When Ca12Al14O33 [I-4] (on the r2SCAN structure) is calculated with HISS, the computed smallest direct gap is 3.78 eV. As measured, Ca12Al14O33 (I-43d) has a band gap of 6.5 eV (undoped insulator, to cage conduction band).